Task: estimate the r²SCAN result for SbInSe₂ (R3̄m).
Answer: shear modulus (Hill average) 22.36 GPa, Young's modulus (Hill average) 56.59 GPa, elastic constant C11 78.66 GPa, elastic constant C12 23.70 GPa, elastic constant C13 30.93 GPa and elastic constant C33 44.37 GPa